## O_i in a-In-Ga-O (In:Ga = 1:1), at a site where it rests at charge 0 as a peroxide ion, with O bonded to Ga at 1.89 Å, In at 2.21 Å, and O bonded to In at 2.15 Å, Ga at 2.27 Å, In at 2.37 Å, Fermi level at the conduction band minimum, against ½O2
r²SCAN results
remark: a learned potential made the glass; not checked against measurements, and a related check on crystals missed; one site in one model
energy of formation for charge state 0: 1.23 eV
energy of formation for charge state -2: -0.30 eV

## non-crystalline In-Zn oxide of metal composition In:Zn = 1:3, In atom (bonded to 6 O at 2.18 to 2.31 Å), quenched structure 1, no defects
r²SCAN results
remark: such values missed their lab check, which had only other elements; a learned potential made the glass
¹¹⁵In NMR quadrupolar coupling parameter C_Q: 130 MHz
EFG asymmetry parameter η: 0.53

## gas-phase reaction Ta(OH)5 → Ta(OH)4 + OH
a collision-limit estimate on CCSD(T)//PBE0-D3(BJ) results
remark: not checked against measurements
upper-limit estimate of log10(k$_∞$ / s⁻¹) at T = 200 °C: -34.1
upper-limit estimate of log10(k$_∞$ / s⁻¹) at T = 300 °C: -24.9
upper-limit estimate of log10(k$_∞$ / s⁻¹) at T = 400 °C: -18.5

## Ba-doped polar orthorhombic Hf$_{0.5}$Zr$_{0.5}$O$_2$ (Pca2₁) with Ba on 3.12% of cation sites and charge-compensating vacancies on 1.56% of O sites, (001) layer strained biaxially by -3%, random alloy modelled by a single Zr$_{16}$Hf$_{15}$BaO$_{63}$ SQS, no domain walls, long axis as 1 and polarization direction as 3, fluorite taken as the nonpolar reference
r²SCAN+rVV10 results
remark: not checked against measurements
stiffness coefficient C44: 95 GPa
stiffness coefficient C55: 102 GPa
stiffness coefficient C66: 145 GPa